[PBEsol on HSE06 geometries] β-Si3N4 (P63/m), Ag on Si's site, charge -2, spin 1/2, about Cs symmetry, nucleus: Ag with 4 N at 2.04 to 2.09 Å, part of the defect and with the most spin (remark: transition-metal guests' couplings missed their lab check; the orbital term is left out, and may be large): ¹⁰⁷Ag isotropic hyperfine parameter A_iso = 31.2 MHz, (A_∥ − A_iso)/2 for ¹⁰⁷Ag = -27.3 MHz
[HSE06] ZnO, Ag_Zn–S_O pair, charge 0, spin 1/2, about C3v symmetry, nucleus: Ag with 3 O at 2.19 to 2.21 Å and 1 S at 2.32 Å, part of the defect and with the most spin (remark: transition-metal guests' couplings missed their lab check; the orbital term is left out, and may be large): ¹⁰⁷Ag isotropic hyperfine parameter A_iso = 89.0 MHz, (A_∥ − A_iso)/2 for ¹⁰⁷Ag = -29.2 MHz